La-Mg-Fe compound La2MgFe2 in Cmmm
functional: r2SCAN meta-GGA
Curie temperature: 1150 K
mean field temperature: 1800 K
Curie Weiss temperature: 1800 K
magnon bandwidth: 879 meV

lithium thallium neptunium bromide LiTlNpBr5 in C2/c
functional: r²SCAN+rVV10
site moments (Np): 3.76 μB